Calculated properties

[DFT (r2SCAN)] rhombohedral AlLaO3 (R-3c, #167), interstitial Na atom (Na(i)) (remark: a lower state may be missing): number of unpaired spins in charge state +1 = 0.0, number of unpaired spins in charge state 0 = 1
[DFT (r2SCAN)] ordered Hf0.5Zr0.5O2 (P2_1, #4), Y at the Hf position (Y(Hf)), ordered phase of the alloy: number of unpaired spins in charge state +1 = 0.0, number of unpaired spins in charge state 0 = 1, number of unpaired spins in charge state -1 = 0.0
[DFT (r2SCAN)] ZnInGaO4 (R3m), As on O's site, on the 3a site with 1 Ga + 3 Zn neighbours at a mean 1.98 Å: number of unpaired spins in charge state +5 = 0.0, number of unpaired spins in charge state +1 = 0.0, number of unpaired spins in charge state 0 = 1, number of unpaired spins in charge state -1 = 0.0
[DFT (r2SCAN)] Si2ON2 (Cmc21), Sb on Si's site: number of unpaired spins in charge state +1 = 0.0, number of unpaired spins in charge state 0 = 1, number of unpaired spins in charge state -1 = 0.0, number of unpaired spins in charge state -3 = 0.0, number of unpaired spins in charge state -4 = 1, Sb site-projected magnetic moment inside the PAW augmentation sphere, defect charge -4 = 0.32 Bohr magnetons
[DFT (r2SCAN)] alpha-Al2O3 (R-3c, #167), interstitial C atom (C(i)) (remark: the spin is unsure; a lower state may be missing): number of unpaired spins in charge state +4 = 0.0, number of unpaired spins in charge state +2 = 0.0, number of unpaired spins in charge state 0 = 0.0, number of unpaired spins in charge state -1 = 1, number of unpaired spins in charge state -2 = 0.0, C site-projected magnetic moment inside the PAW augmentation sphere, defect charge -1 = 0.28 Bohr magnetons
[DFT (r2SCAN)] zircon (ZrSiO4), Al at the Zr position (Al(Zr)): number of unpaired spins in charge state +1 = 0.0, number of unpaired spins in charge state 0 = 1, number of unpaired spins in charge state -1 = 0.0
[DFT (r2SCAN)] rutile GeO2, interstitial Ru atom (Ru(i)) (remark: the spin is unsure; a lower state may be missing): number of unpaired spins in charge state +4 = 2, number of unpaired spins in charge state +3 = 1, number of unpaired spins in charge state +2 = 0.0, number of unpaired spins in charge state +1 = 1, Ru site-projected magnetic moment inside the PAW augmentation sphere, defect charge +4 = 1.47 Bohr magnetons, Ru site-projected magnetic moment inside the PAW augmentation sphere, defect charge +3 = 0.81 Bohr magnetons
[r2SCAN+rVV10] InP, Rh at the In position (Rh(In)) (remark: the spin is unsure): number of unpaired spins in charge state +2 = 0.0, number of unpaired spins in charge state +1 = 1, Rh site-projected magnetic moment inside the PAW augmentation sphere, defect charge +1 = 0.39 Bohr magnetons